First-principles data

the Σ9 (7 7 10)/(-1 -1 14)[1-10] asymmetric tilt grain boundary in bcc Ta was studied in r²SCAN (remark: not checked against measurements; may depend on the cell's size), where its work of separation from the relaxed surface energies of the pristine crystal equals 4.32 J m⁻².

Within r2SCAN+rVV10, wurtzite AlN doped with 25% Gd on the cation sites (fully relaxed, single Al₃₆Gd₁₂N₄₈ SQS, single domain) (remark: this method missed its lab check) is found to have a piezoelectric strain constant d33 of 10.2 pm/V, a piezoelectric strain constant d31 of -4.7 pm/V, a piezoelectric strain constant d15 of -5.5 pm/V and an effective piezoelectric coefficient d33,f of a clamped film along c of 6.25 pm/V.

Within r2SCAN-D4//ωB97X-D3(BJ), gaseous Cu(CO)⁻ (singlet, in loosely held pieces, anion of: carbonylcopper) (remark: a ground state's spin is unsure) is found to have a triplet energy relative to the singlet (without ZPE) of -0.06 eV.

Within PBE0-D3(BJ)//ωB97X-D3(BJ), the dissociative (e,2e) reaction of gas-phase SiH₃SiH leading to neutral Si(SiH₃) and the H⁺ ion (remark: not checked against measurements) is found to have a 0 K thermochemical threshold energy of 16.68 eV.

BHBr2 adsorbed on Mo(110) was studied in rev-vdW-DF2 (remark: some starts fell apart, so it may be short-lived), where its minimum bond length from adsorbed-species bromine to surface molybdenum equals 2.66 angstrom, its minimum bond length from adsorbed-species boron to surface molybdenum equals 2.27 angstrom, its minimum bond length from adsorbed-species hydrogen to surface molybdenum equals 1.95 angstrom, its bromine–boron bond length in the adsorbate equals 2.09 angstrom and its boron–hydrogen bond length in the adsorbate equals 1.28 angstrom.

Ce-substituted Hf₀.₅Zr₀.₅O₂ with the tetragonal P42/nmc structure and an Ce cation fraction of 6.25% (stress-free, Hf₁₅Zr₁₅Ce₂O₆₄ SQS supercell, one configuration) was studied in r2SCAN+rVV10, where its average Bader charge per Ce atom equals 2.42 e, its average Bader charge per Hf atom equals 2.74 e, its average Bader charge per Zr atom equals 2.70 e and its average Bader charge per O atom equals -1.35 e.

Within rev-vdW-DF2//r2SCAN+rVV10, H₂O on a free-standing WSe₂ monolayer (0.66 intact molecules per nm²) (remark: not checked against measurements) is found to have an adsorption energy E_ads (negative = exothermic) of -0.12 eV.

Si-site Sn (SnSi) in GeSi₃ (space group P4̄m2, no. 115) (ordered alloy, 2g site coordinated by 2 Si and 2 Ge (mean distance 2.38 Å), elemental reservoirs) was studied in r2SCAN with HSE06 band edges (remark: not checked against measurements), where its formation energy with the Fermi level at midgap equals 0.50 eV and its preferred defect charge q with the electron chemical potential at mid-gap equals 0.00 e.